Computed values

With rVV10, we obtain for ScOI (C2/m) an average volume per atom of 22.7 Å3/atom. Calculations on LiHf$_2$N$_3$ (C2/m) with DFT-PBEsol (remark: doubtful: it relaxed to a cell whose proportions differ from the given one's by over 8%) yield an average volume per atom of 11.4 Å3/atom. Calculations on PbTi$_2$SnO$_6$ (Amm2) with DFT-r2SCAN yield an average volume per atom of 13.4 Å3/atom. Calculations on In$_5$N$_2$PAs$_2$ (R3m) with DFT-r2SCAN yield an average volume per atom of 22.3 Å3/atom. With DFT-r2SCAN, we obtain for TiV$_3$Pd$_8$ (C2/m) an average volume per atom of 14.4 Å3/atom. Calculations on ZnHg$_2$In$_3$P$_3$S$_3$ (Cm) with DFT-PBEsol yield an average volume per atom of 24.4 Å3/atom. Calculations on Hf$_2$Ti$_2$N$_3$ (C2/m) with DFT-PBEsol yield an average volume per atom of 11.8 Å3/atom. Calculations on Ti2RuNiGe2 (Pmn21) with DFT-PBEsol yield an average volume per atom of 14.3 Å3/atom.